First-principles data

SrCo2Ga2, (100) film, about 10 Å thick, with Sn for the outermost Ga
functional: BEEF-vdW
work function φ: 3.7 eV